Computed values

[r2SCAN+rVV10] individual Ir atom on the (211) surface of Mo (remark: the program warned about an electronic state; the slab's magnetism may be an artefact): shortest interatomic distance to Mo at the top of the lowest hopping barrier = 2.48 Å, adatom height at the transition state of the easiest hop, relative to the clean surface's outermost atom = 1.21 Å, Bader partial charge at the lowest-barrier hop's transition state = -0.93 e, magnitude of the Hirshfeld atomic spin population N↑ − N↓ of the adatom at the easiest hop's saddle point = 0.03 μ_B